Calculations on an O atom (bonded to 2 Ga and 1 Zn; 3.01 Å from the defect) at an O vacancy holding one H (charge -1; as H on metal; the missing O was bonded to 2 In and 1 Ga; nearest metals Zn at 1.7 Å, In at 2.0 Å, In at 2.5 Å, Zn at 3.0 Å and Ga at 3.5 Å) in InGaZnO4 (amorphous, quench rate = 270 K/ps) with LAK on r2SCAN geometries (remark: such values missed their lab check; a learned potential made the glass; it may ionize in a larger cell; metals trap two of the electrons, and in HSE06 such forms are almost never as stable as charge +1; the sign means little, as η is near 1) yield a ¹⁷O quadrupole coupling constant (C_Q) of 2.94 MHz.
With RPBE//r2SCAN+rVV10, we obtain for initially bare Ni(110), after adsorbing 11.8 H per nm² (0.68 nm² cell) (remark: its electronic state is in doubt; r2SCAN+rVV10 missed its lab check on level shifts) a vacuum level relative to the Fermi level of 4.47 eV and a work function shift with respect to the unmodified surface of 0.16 eV.
Calculations on the etch step *RuO3 + *Cl → RuO3Cl(g) (the Ru is an adatom, and takes Cl from the terrace) on Ru(0001) + 6.0 Cl nm⁻² (terrace) (1.01 nm² supercell) with rev-vdW-DF2//r2SCAN+rVV10 (remark: not checked against measurements; the product is barely a minimum) yield an energy of reaction to the adsorbed products, desorption energy not included of 0.84 eV.
Calculations on a Cl atom (in Cl3Hf; bonded to Hf, and to Zn of the surface; one of 2 alike) of the adsorbed product of the step HfCl4 → HfCl3* + Cl* on bare w-ZnO(10-10) (at a coverage of 0.75/nm²) with r2SCAN ΔSCF on r2SCAN+rVV10 geometries (remark: its lab check passed, but had no case like this; the product may have lower forms) yield a Cl 2p3/2 core-electron binding energy (CEBE) from the adsorbate-free substrate's vacuum level on a scale anchored to one measured line of 204.54 eV.
Calculations on wurtzite-structure AlN containing 16.7 at.% magnesium and 16.7 at.% zirconium relative to total cations ((0001) thin film under +2% biaxial strain, one quasirandom Al32Mg8Zr8N48 supercell) with r2SCAN (remark: not checked against measurements) yield an a of 3.312 Å and a c-axis length of 4.940 Å.
With ωB97M-V/C-PCM//B3LYP-D4, we obtain for the breaking of the silicon-silicon bond in Si(OH)3-SiH3 (a molecular model of silicon) by the F⁻ ion in water (2 added explicit waters, c(etchant) = 1 mol/L, along the associative path) (remark: this method missed its lab check) a Gibbs free energy of the product complex relative to the separated reactants at 25 °C of -91.6 kJ mol⁻¹.
With r2SCAN, we obtain for H at the coincidence interface of Cu(111) with β-Si3N4(0001) (most stable interstitial site, one solute atom per 0.50 nm², matched at 9:1 surface cells, rotated by 0°, Si3N4 strained by -0.3% and -0.3%) (remark: not checked against measurements; an idealized interface, with no sites tried inside the Si3N4) an E_seg relative to an interstitial site in bulk Cu (negative if bound) of -0.46 eV.
Calculations on the gas-phase dissociative electron attachment e⁻ + HfH(NMe2) → HfH⁻ + NMe2 with B2GP-PLYP-D3(BJ)//ωB97X-D3(BJ) (remark: not checked against measurements; the spin-orbit correction may lower a closed shell slightly too much) yield a minimum energy thermochemically required for the reaction at 0 K of 3.99 eV.
With scalar-relativistic r2SCAN, we obtain for the Zn + Br system (two neutral atoms in free space) (lowest-energy state found, with respect to the isolated atoms) (remark: not checked against measurements) a pair interaction energy at an interatomic distance of 2 Å of -1.477 eV and a pair interaction energy at an interatomic distance of 2.2 Å of -2.017 eV.
Calculations on Al(C2H5)Br* → AlBr* + C2H5* on Al-terminated Al3Ta(110) with harmonic transition-state theory on optB88-vdW//rev-vdW-DF2 (remark: the same calculation in rev-vdW-DF2 missed its lab check on barriers; the saddle has no imaginary mode on a rigid slab) yield a log10 k_fwd (s⁻¹) at 200 °C of 3.5, a log10 k_fwd (s⁻¹) at 300 °C of 5.0 and a log10 k_fwd (s⁻¹) at 400 °C of 6.1.
With PBE0-D3(BJ)//ωB97X-D3(BJ), we obtain for the gas-phase ion-pair formation e⁻ + GaH3(C2H4) → GaH2(C2H4)⁺ + H⁻ + e⁻ (remark: not checked against measurements) a minimum energy thermochemically required for the reaction at 0 K of 8.82 eV.
With ωB97M-V/SMD//B3LYP-D4 with no outer waters, we obtain for [Ga(C6H5N3)(H2O)5]³⁺(aq) (octahedral, singlet, ligand bound by 1 ring N, protonated at ring N; ligand, in any protonation state: benzotriazole) a Ga charge in Knizia's intrinsic atomic orbital scheme of 1.38 e, an intrinsic atomic orbital charge on the benzotriazole ligand of 0.36 e, an average intrinsic atomic orbital (IAO) charge per coordinated water molecule of 0.25 e and an IAO partial charge of the most positively charged hydrogen atom of 0.458 e.
Calculations on Ru(acac)3 adsorbed on 4H-SiC(0001), with one OH on each top Si atom (0.56 intact molecules per nm²) with HSE06-D3//r2SCAN+rVV10 (remark: not checked against measurements; an idealized termination) yield an adsorption energy E_ads (negative = exothermic) of -0.73 eV.
Calculations on F⁻ coordination to aqueous [ScF(H2O)5]²⁺ forming [ScF2(H2O)4]⁺ and releasing H2O with ωB97M-V/SMD//B3LYP-D4 with 12 explicit outer waters (remark: this method missed its lab check; the method's mean absolute error on like measurements is 1.8 log units) yield a log K for binding at 25 °C of 9.1 and a standard reaction Gibbs energy at 25 °C of -51.8 kJ mol⁻¹.
Calculations on an O atom (of a hydroxyl; neighbours In at 2.19 Å (which has 6 O), In at 2.29 Å (6 O), In at 2.33 Å (6 O); H at 0.992 Å; 0.99 Å from the defect) at interstitial H (charge +1; as a hydroxyl; nearest metals In at 2.7 Å, In at 2.8 Å, In at 2.8 Å, In at 3.0 Å and In at 3.0 Å) in indium gallium oxide (amorphous, 3 In per 1 Ga) (broadened by 1 eV, energy scale aligned to the experimental peak of ZnO) with r2SCAN with a full core hole (remark: such values missed their lab check; a learned potential made the glass; includes a lasting rearrangement of the glass) yield an O K-edge absorption threshold (taken at a cross-section of 0.25 Mb) of 532.73 eV, an O K-edge absorption centroid position in the 528–548 eV window of 539.27 eV, an O K-edge NEXAFS peak position (1st of 2) of 534.6 eV and an energy position of oxygen K-edge XANES peak 2 of 2 of 538.0 eV.
With ωB97X-D3(BJ), we obtain for the product complex of the gas-phase reaction Zr(N(CH3)2)4 + cyclo[NHSiH2NHSiH2] → Zr(cyclo[NSiH2NHSiH2])(N(CH3)2)3 + HN(CH3)2 (singlet; second reactant: a molecular model of a silazane ring of two Si; surface modeled: silicon nitride) (remark: a structure keeps a stray imaginary mode) a relative entropy at 298 K and 1 bar (vs. separated reactants) of -206.9 J/(mol K).
With PBEsol, we obtain for the band of the wag of CH2 bonded to C and Si (mixed with the rock of CH3 bonded to C; one mode per cell) at the reacting site after the step O-H* + Si(nPr)(OMe)3 → O-Si(nPr)(OMe)2* + MeOH on amorphous SiO2 with 4.1 OH per nm² (1.5 nm² cell) (remark: not checked against measurements; one small patch, and a learned potential made the glass; the product may have lower forms) an infrared band strength per cell for out-of-plane polarisation of 2.9 km/mol.
Calculations on W_n (n = 2) on a fluorinated α-Al2O3(0001) slab with 15.3 bridging F per nm² (most favorable adsorption geometry found, cluster unreacted with the surface) with rev-vdW-DF2 (remark: the same calculation in r2SCAN+rVV10 missed its lab check; the flat form isn't level) yield an energy gain per atom on clustering of isolated adatoms (positive if clustering is favorable) of 2.59 eV, a dissociation energy for loss of one atom as an isolated adatom of 5.18 eV, an E_form per atom (vs. bulk metal) of 5.99 eV and an average binding energy per atom of the supported cluster, free-atom reference (positive = bound) of 2.74 eV.
With harmonic transition-state theory on RPBE//rev-vdW-DF2, we obtain for the reaction AlClI2* → AlI2* + Cl* on Al-terminated γ-TiAl(110) a log10 k_fwd (s⁻¹) at 200 °C of 11.1, a log10 k_fwd (s⁻¹) at 300 °C of 11.4, a log10 k_fwd (s⁻¹) at 400 °C of 11.6, a log10(k_rev/s⁻¹) at 300 °C, per site at unit coverages of 11.3 and a log10 of the reactive sticking coefficient at 300 °C of 0.0.
With r2SCAN+rVV10, we obtain for the 180° domain wall on (31-40) in wurtzite InN (an IDB* with a kink every 3½ cells, whose step moves those kinks) (remark: not checked against measurements; one structure has almost no gap; small changes of the gap are unreliable) a calculated energy band gap (of a single domain, on the supercell's k-mesh) of 0.07 eV, a calculated energy band gap (with the walls, on the supercell's k-mesh) of 0.09 eV, a valence band edge relative to the single-domain value of 0.01 eV and a ΔE_CBM (vs. single domain) of 0.02 eV.
With PBEsol ΔSCF on HSE06 geometries, we obtain for a Zr atom (bonded to 7 O at 2.00 to 2.33 Å; 3.0 Å from the defect's centre; 1.1 Å into the orthorhombic Hf0.5Zr0.5O2 from the interface) at interstitial H (charge +1; 1.4 Å into the amorphous SiO2 from the interface) in a stack of o-Hf0.5Zr0.5O2(100) on a-SiO2 (remark: atoms' shifts narrowly missed their lab check; one small model of the interface; the alloy is an ordered stand-in) a Zr 3d chemical shift relative to the same atom in the absence of the defect of 0.53 eV, a Zr 3d core-level shift in the initial-state approximation, with respect to the same atom in the absence of the defect of 0.56 eV and a contribution of final-state screening to the zirconium 3d XPS shift compared with the same atom without the defect of -0.03 eV.
Calculations on tetragonal RuTa (geometry optimized at the r²SCAN level) with r2SCAN with spin–orbit coupling (remark: the lattice has imaginary phonons at 295 K in one or more functionals) yield a ⟨v_F⟩ of 5.78 ×10⁵ m/s.
Calculations on polar orthorhombic (Pca21) HfO2 with Y on 12.5% of the cation sites, Ce on 6.25% of the cation sites and compensating vacancies on 3.12% of the O sites (stress-free, one quasi-random Hf26Y4Ce2O62 cell, single domain, axis 1 the long one and 3 along the polarization as counted from fluorite) with r2SCAN (remark: not checked against measurements; the polar phase is strongly distorted) yield a stiffness tensor element c44 of 67 GPa, a stiffness tensor element c55 of 60 GPa and a stiffness tensor element c66 of 64 GPa.
With PBE0-D3(BJ)//ωB97X-D3(BJ), we obtain for gaseous RuF2(NH2) (name: amidodifluororuthenium) (remark: a ground state's spin is unsure) an electronic energy difference E(quartet) − E(doublet) of -0.02 eV.
With ωB97M-V//ωB97X-D3(BJ), we obtain for gaseous NiH(dmap) (name: (1-dimethylamino-2-propoxo)hydridonickel) a ΔE for anion relaxation from the neutral equilibrium structure of -0.27 eV.
With DD-r2SCAN, we obtain for a vacancy of Ga in CuAu-I ordered InGaAs2 (space group P-4m2) (an ordered alloy, in its lowest form at each charge) (remark: not checked against measurements) a lowest eigenvalue of the elastic dipole tensor in charge state -2, with the Fermi level at the VBM (positive for lattice expansion) of -8.2 eV, an intermediate principal value of the force dipole tensor (elastic dipole, positive for dilation of the crystal) in the -2 charge state, E_F at the valence band top of -4.7 eV and a largest elastic dipole eigenvalue at charge -2, Fermi energy at the valence-band maximum (positive if the lattice expands) of -1.8 eV.
With harmonic transition-state theory on r2SCAN+rVV10//rev-vdW-DF2, we obtain for AlH3Cl(a) → AlH3(a) + Cl(a) on the Mo(110) facet (remark: the same calculation in rev-vdW-DF2 missed its lab check on barriers; a bond is so stretched that an adsorbate may be little more than its pieces) a log10 k_fwd (s⁻¹) at 200 °C of 8.7, a log10 k_fwd (s⁻¹) at 300 °C of 9.3 and a log10 k_fwd (s⁻¹) at 400 °C of 9.7.
Calculations on a single Cu adatom on one layer of pseudomorphic Nb on W(110) with transition-state theory on r2SCAN+rVV10 (remark: not checked against measurements; the added element's arrangement is assumed) yield a surface-diffusion hop rate per path, lowest-barrier direction, 25 °C of 7.3e+07 s⁻¹, a surface-diffusion hop rate per path, lowest-barrier direction, 100 °C of 5.1e+08 s⁻¹, a surface-diffusion hop rate per path, lowest-barrier direction, 250 °C of 4.6e+09 s⁻¹ and a surface-diffusion hop rate per path, lowest-barrier direction, 400 °C of 1.6e+10 s⁻¹.
Calculations on an arsenic atom occupying a magnesium lattice site in MgO (space group Fm-3m) (charge +3, defect conc. 1E20 cm-3, w/o free-carrier scattering) with HSE06 (partly with r2SCAN force constants) + T-matrix and Boltzmann transport (remark: the same calculation in r2SCAN missed its lab check on dopants that give free carriers; the defect's scattering is probably a little low) yield a lattice contribution to thermal conductivity at 300 K including boundary scattering with L_b = 20 nm of 15.8 W/m·K, a lattice contribution to thermal conductivity at 300 K including boundary scattering with L_b = 100 nm of 24.0 W/m·K and a lattice contribution to thermal conductivity at 300 K including boundary scattering with L_b = 1000 nm of 32.2 W/m·K.
Calculations on the gas-phase dissociative ionization e⁻ + SbH2(iPr) → SbH(iPr) + H⁺ + 2 e⁻ with CCSD(T)//ωB97X-D3(BJ) (remark: not checked against measurements) yield a minimum energy thermochemically required for the reaction at 0 K of 16.39 eV.
Calculations on the S + Pb system (two neutral atoms in free space) (lowest-energy state found, with respect to the isolated atoms) with scalar-relativistic LDA (remark: not checked against measurements; lacks spin-orbit coupling, which matters here) yield a pair interaction energy at an interatomic distance of 1 Å of 151.0 eV, a pair interaction energy at an interatomic distance of 1.1 Å of 97.61 eV, a pair interaction energy at an interatomic distance of 1.2 Å of 63.43 eV, a pair interaction energy at an interatomic distance of 1.3 Å of 40.66 eV, a pair interaction energy at an interatomic distance of 1.4 Å of 25.12 eV and a pair interaction energy at an interatomic distance of 1.5 Å of 14.42 eV.
Calculations on the reaction ZrOI2(g) + e⁻ → ZrOI(g) + I⁻(g) with ωB97M-V//ωB97X-D3(BJ) (remark: not checked against measurements) yield a minimum energy thermochemically required for the reaction at 0 K of 0.66 eV.